{"compound": "Sc3In2GaN6", "space_group": "P2/m", "method": "r2SCAN", "remark": "doubtful: it includes the strain energy of another functional's geometry", "ΔE_mix vs. P2/m ScInN2 and P2/m ScGaN2 [meV per atom]": 26.10}